First-principles data

crystal, symmetry, functional, result
AlInSc₂N₄, R3m, PBEsol, incompressibility 213 GPa
Ga₄YBN₆, P3m1, LDA, hole eff. mass (directional harmonic avg.) 1.171 mₑ